Calculated properties

## 2H-tungsten disulfide, ruthenium replacing tungsten (Ru_W), with the pure elements as reservoirs
r²SCAN+rVV10 with HSE06 band edges results
remark: not checked against measurements
formation energy ΔE_f with the Fermi level at the center of the bandgap: 2.92 eV
equilibrium charge state for a mid-gap Fermi level: 0.00 e

## Ga-Zn-O in the amorphous phase (Ga:Zn at. ratio 1:5), Zn atom (neighbours O at 1.91, 2.01, 2.03 and 2.06 Å; nearest metal Zn at 2.74 Å; 5.19 Å from the defect) at an O vacancy (charge +1; the missing O was bonded to 4 Zn; nearest metals Zn at 1.6 Å, Zn at 2.1 Å, Zn at 2.7 Å, Zn at 2.7 Å and Ga at 3.2 Å)
HSE06 on r²SCAN geometries results
remark: a learned potential made the glass; this form is never the stable one in HSE06
s-channel spin population in the atom's projector augmented-wave sphere: 0.002 electrons
p spin population ρ_p inside the atom's PAW sphere: 0.001 electrons
d component of the site-projected spin magnetisation (PAW sphere): 0.001 electrons

## pristine W(110), WCl5 adsorbed on a full inhibitor layer of acetic acid (bound by AcOH → C2H3O2* + ½ H2; 7.4 per nm²), less one molecule per cell,, 1.48 nm² cell, gas at 10 Pa
transition-state theory on r²SCAN+rVV10 results
remark: not checked against measurements; each molecule is taken to wait as the bound ion; the adsorbed precursor is ionized, so this holds only at about one per cell; with estimated vibrations
common logarithm of the fraction of sites occupied by the intact molecule at equilibrium at 400 °C, disregarding reactions: -2.9

## amorphous InGaZnO4, O atom (bonded to 2 Ga and 2 Zn; 3.14 Å from the defect) at an O vacancy (charge 0; the missing O was bonded to 1 In and 3 Ga; nearest metals Ga at 1.8 Å, Ga at 2.3 Å, Ga at 2.3 Å, In at 2.4 Å and Ga at 3.6 Å)
r2SCAN meta-GGA results
remark: such values missed their lab check; a learned potential made the glass; it may ionize in a larger cell
C_Q(¹⁷O): -4.25 MHz
electric field gradient asymmetry parameter: 0.42

## gas-phase reaction cyclo[CH2CH2CH2CHCH] → cyclo[CH2CH2CHCHCH] + H
a collision-limit estimate on ωB97M(2)//PBE0-D3(BJ) with Lindemann falloff results
remark: not checked against measurements
log10 of the upper limit to the rate constant in s⁻¹ at 300 °C in 100 Pa of N2: -15.5

## Cu/Cu(111), single adatom at a B-type step with alternating Cu and Mn edge atoms
r²SCAN+rVV10 results
remark: this method missed its lab check on metal adatoms; the added element's arrangement is assumed
adsorption energy of the adatom attached to the step from the lower terrace, free-atom reference (negative = bound): -3.816 eV

## reaction of [Ti(OH)4(H2O)2] with C3H7NO2 in water to give [Ti(C3H6NO2)(OH)3(H2O)] and 2 H2O, ligand, in any protonation state: β-alaninate
r²SCAN-D4/SMD//B3LYP-D4 with no outer waters results
remark: not checked against measurements, and ωB97M-V/SMD's mean absolute error on binding constants is 8.1 log units
logarithm of the equilibrium constant (log_10 K) at 25 °C: 3.8

## Mg at the Σ11(332)[1-10] STGB in bcc Mo, 1.07 solute atoms per nm²
GGA-PBEsol results
remark: the same calculation in r2SCAN missed its lab check
ΔE_seg of the lowest-energy segregation site vs. the most stable bulk Mo site (negative = favourable): -0.26 eV

## polar Pca2₁ HfO2 containing Al on 6.25% of cation sites together with compensating O-site vacancies on 1.56% of O sites, (111) film at 0% biaxial strain, one quasi-random Hf30Al2O63 cell, single domain, axis 1 the long one and 3 along the polarization as counted from fluorite
r2SCAN meta-GGA results
remark: not checked against measurements
elastic constant C44: 78 GPa
elastic constant C55: 61 GPa
elastic constant C66: 103 GPa

## gaseous IBr, name: iodine monobromide
ωB97X-D3(BJ) results
net Hirshfeld charge on the I atom: 0.06 e
net Hirshfeld charge on the Br atom: -0.06 e

## unimolecular decomposition of InI3(g) to InI2(g) and I(g)
ωB97M-V//ωB97X-D3(BJ) results
remark: not checked against measurements
D_0: 2.50 eV

## cyclo[CH2CH2CH2CHCH]* → cyclo[CH2CH2CHCHCH]* + H* on Rh(211)
optB88-vdW//rev-vdW-DF2 results
remark: the same calculation in rev-vdW-DF2 missed its lab check
energy barrier for the surface reaction from the adsorbed initial state: 0.29 eV
E_TS − E(gas-phase reactant): -1.57 eV

## O2 adsorbed on Ru(10-15)
rev-vdW-DF2 results
remark: this method missed its lab check; some starts fell apart, so it may be short-lived
surface binding energy of the adsorbate, E_b (negative if bound): -2.83 eV
formation energy (reference species: H2O(g), H2(g)): 2.02 eV

## gaseous RhF2(OH)⁻, doublet, anion of: difluoro(hydroxo)rhodium
r²SCAN-D4//ωB97X-D3(BJ) results
relative electronic energy of the quartet state (doublet = 0): 0.31 eV

## InAl7N8 (space group Cm), Hf on Al's site, an ordered alloy, on the 4b site with 4 N neighbours at a mean 1.89 Å, with the pure elements as reservoirs
r²SCAN with HSE06 band edges results
remark: a lower state may be missing; not checked against measurements
formation energy ΔE_f with the Fermi level at the center of the bandgap: 0.03 eV
equilibrium charge state for a mid-gap Fermi level: 1 e

## gas-phase dissociative ionization e⁻ + CuCp(PF3) → CuCp + PF3⁺ + 2 e⁻
PBE0-D3(BJ)//ωB97X-D3(BJ) results
remark: not checked against measurements
thermodynamic threshold energy at 0 K: 13.13 eV

## CH3C(O)CHC(CH)O adsorbed on Si-terminated CoSi2(111)
rev-vdW-DF2 results
shortest C-Si distance (adsorbate C, surface Si): 1.88 Å
shortest C-Co distance (adsorbate C, surface Co): 2.10 Å
shortest O-Si distance (adsorbate O, surface Si): 1.72 Å
r_max(C–C), adsorbate-internal bonds: 1.49 Å
maximum C–O bond distance in the adsorbate: 1.37 Å

## aluminum (space group Fm-3m), under a constant hydrostatic pressure of 4 GPa, in tension along [111], other stresses relaxed, stress and strain counted from the hydrostatic state
r2SCAN meta-GGA results
σ_true (tension, ε = 15%): 14.0 GPa

## β-silicon nitride, oxygen–oxygen defect pair (O_N–O_N), charge 0, on the N site with 3 Si at 1.73 to 1.74 Å, atom: O with 2 Si at 1.61 to 1.62 Å, part of the defect
r²SCAN ΔSCF results
remark: such values missed their lab check
O 1s BE shift referenced to the oxygen-on-nitrogen defect with charge +1: -2.60 eV
O 1s BE shift due to initial-state effects, relative to the O-on-N defect at q = +1: -2.80 eV
final-state contribution to the O 1s core-level shift relative to O on the N site in charge state +1: 0.20 eV

## GaF6³⁻ (aq), octahedral, singlet
ωB97M-V/SMD//B3LYP-D4 with no outer waters results
gallium–fluorine Wiberg bond order (WBO): 0.43

## adatom of H on free-standing monolayer MoS2 (2H) under 2% biaxial tension
rev-vdW-DF2 results
thermodynamically stable charge state with the Fermi level at mid-gap: 1 e

## amorphous mixed oxide of indium, gallium and zinc in the atomic proportions 3:1:1, O atom (bonded to 2 In and 2 Zn; 2.84 Å from the defect) at an O vacancy (charge 0; the missing O was bonded to 1 In and 2 Ga; nearest metals Ga at 1.6 Å, In at 1.7 Å, Ga at 2.4 Å, Zn at 2.6 Å and In at 3.4 Å)
r2SCAN meta-GGA results
remark: not checked against measurements; a learned potential made the glass; with the core hole its sign may differ
initial-state ΔBE(O 1s) vs. the O mean in the defect-free film: 0.60 eV
initial-state ΔBE(O 1s) vs. the same atom without the defect: 0.07 eV

## gas-phase EI fragmentation ZrOF2 + e⁻ → [ZrOF]⁺ + F + 2e⁻
ωB97M-V//ωB97X-D3(BJ) results
remark: not checked against measurements
thermodynamic threshold energy at 0 K: 13.67 eV

## reaction Pt(MeCp)(CH3)3* → Pt(cyclo[C(CH2)CHCHCHCH])(CH3)3* + H* on Si-terminated PtSi(011) (axes b < a < c)
optB88-vdW//rev-vdW-DF2 results
remark: the same calculation in rev-vdW-DF2 missed its lab check
energy barrier for the surface reaction from the adsorbed initial state: 0.86 eV
E_TS − E(gas-phase reactant): -0.26 eV